DFT results

When an O atom (bonded to 1 Ga and 3 Zn; 2.88 Å from the defect) at interstitial H (charge -1; as H on metal; nearest metals Zn at 1.7 Å, Zn at 1.8 Å, Zn at 3.5 Å, Ga at 3.6 Å and In at 3.7 Å) in low-density non-crystalline InGaZnO$_{4}$ (mass density 5.24 g/cm³) is calculated with r2SCAN (remark: not checked against measurements; a learned potential made the glass; usually not the lowest form at this charge; includes a lasting rearrangement of the glass; without the cell's charged background, about 0.2 eV higher per unit of positive charge; with the core hole its sign may differ), the initial-state O 1s binding-energy shift (relative to its element's mean in the defect-free film) is 0.14 eV and the initial-state O 1s binding-energy shift (relative to the same atom without the defect) is -0.26 eV.